At the HSE level, MoPd2 (Immm) (remark: doubtful: it includes the strain energy of another functional's geometry) shows a ΔHf of -0.1 eV per atom.

According to r2SCAN-L, IrNiSi (P4/nmm) has a ΔHf of -0.4 eV per atom.

According to r²SCAN, Y4SnBiS2 (P2/m) has a ΔHf of -1.6 eV per atom.

According to SCAN+rVV10, RuTa (P4/nmm) has a ΔHf of -0.2 eV per atom.

At the optB88-vdW level, Ge4Ni2Pd (R-3m) (remark: doubtful: it includes the strain energy of another functional's geometry) shows a ΔHf of -0.2 eV per atom.

According to MS-PBEl, Ga2In2SbTe3 (Imm2) (remark: doubtful: it includes the strain energy of another functional's geometry) has a ΔHf of -0.2 eV per atom.

According to r2SCAN+D3(BJ), C4H9Sb7 (P21/m) has a ΔHf of 0.3 eV per atom.

According to r²SCAN, K2SSe3SrZn2 (P-1) has a ΔHf of -1.4 eV per atom.

At the HSE level, H6PbSr (R-3) (remark: doubtful: it includes the strain energy of another functional's geometry) shows a ΔHf of 0.2 eV per atom.

At the GGA-PBEsol level, BiClSe2Zn4 (I4/mmm) shows a ΔHf of -0.2 eV per atom.

At the HSE level, BaLi4Sb2 (R-3m) shows a ΔHf of -0.9 eV per atom.

At the r²SCAN level, Mg6Se8Ti (Fm-3m) shows a ΔHf of -1.4 eV per atom.

According to GGA-PBEsol, Mn5Ni (Pmmm) has a ΔHf of 0.0 eV per atom.

According to r²SCAN, RhSr2Zn (R3m) has a ΔHf of -0.4 eV per atom.

At the r²SCAN level, MoNb2Se10W (P-4m2) shows a ΔHf of -0.3 eV per atom.

At the PET-OMat-S (machine-learned potential) level, Al3W (I4/mmm) shows a ΔHf of -0.1 eV per atom.

At the r²SCAN level, AgCo3Ni2Ta2 (Cmmm) shows a ΔHf of 0.0 eV per atom.

According to PET-OMat-S (machine-learned potential), Lu2STe (R-3m) has a ΔHf of -1.5 eV per atom.

At the r²SCAN level, Cu4In3Ni4Pd (P3m1) shows a ΔHf of 0.0 eV per atom.

According to HSE, MoPt3Se10Sn (P3m1) (remark: doubtful: it includes the strain energy of another functional's geometry) has a ΔHf of -0.4 eV per atom.

According to GAM, Pd6In2SnSb (P-6m2) has a ΔHf of -0.4 eV per atom.

At the GGA-PBEsol level, Al2Co3Cu2Pt (Pmmm) (remark: doubtful: it relaxed to a cell whose proportions differ from the given one's by over 8%) shows a ΔHf of -0.3 eV per atom.

According to LDA, Ge2InScTe5 (P3m1) (remark: doubtful: it includes the strain energy of another functional's geometry) has a ΔHf of -0.4 eV per atom.

According to r²SCAN, O2Pu2Se (P-3m1) has a ΔHf of -3.1 eV per atom.

According to SOGGA, Cd2Hg3S2Se2Te (Pm) has a ΔHf of -0.3 eV per atom.

At the SCAN level, Y3ZrRh4 (P4/mmm) (remark: doubtful: it includes the strain energy of another functional's geometry) shows a ΔHf of -0.9 eV per atom.

According to r²SCAN, Fe6NiPt (Fm-3m) (remark: doubtful: it includes the strain energy of another functional's geometry) has a ΔHf of 0.0 eV per atom.

According to r2SCAN+rVV10, PSiF7 (P-1) has a ΔHf of -2.6 eV per atom.

At the GGA-PBEsol level, Mn2PtPdNi4 (Pmm2) shows a ΔHf of -0.1 eV per atom.

In the lab, Al2O5Ti (Cmcm) shows a formation enthalpy of -629.9 kcal/mol (298 K). At the GGA-PBEsol level, beta-Al2O5Ti shows a ΔHf of -3.1 eV per atom.

At the HSE level, Pb3HgSe4 (P4/mmm) (remark: doubtful: it includes the strain energy of another functional's geometry) shows a ΔHf of -0.5 eV per atom.

At the MACE-MPA-0 (machine-learned potential) level, C3Hf4In (P63/mmc) shows a ΔHf of -0.9 eV per atom.